Computed values

| compound | space group | method | result |
|---|---|---|---|
| tetragonal ordered Ba0.25Sr0.75NbO3 | P4/mmm | r2SCAN | dNN(Nb–O) 2.01 angstrom; dNN(Sr–O) 2.83 angstrom; dNN(Ba–O) 2.87 angstrom |
| monoclinic InPt4B | C2/c | r2SCAN | dNN(Pt–B) 2.13 angstrom; dNN(Pt–In) 2.76 angstrom |